Within HSE06, O vacancy decorated with 2 H atoms near the (001) interface of monoclinic HfO2 on amorphous SiO2 (5.9 Å from interface 1 in m-HfO2) (remark: one site in one model; the passivant doesn't stay bonded at the defect; its depth differs with its charge; this method missed its lab check) is found to have a transition level above valence band of monoclinic HfO2 (+4/+2) of 1.71 eV.